Computed values

Formula	System	Theory	Anharmonic fundamental frequency in the independent-mode approximation [cm^-1]	Anharmonic first-overtone frequency [cm^-1]	Anharmonic fundamental ν01 after H → D isotopic substitution [cm^-1]	Hydrogen-to-deuterium ratio of anharmonic vibrational wavenumbers	Anharmonic frequency shift relative to the harmonic value [%]
2H-tungsten diselenide	H_i-O_Se pair, 2H polytype, at the measured lattice, charge +1, C3v symmetry, local vibrational mode: the highest of 4, mainly a stretch of O-H	r2SCAN	3437	6673	2541	1.352	-5.2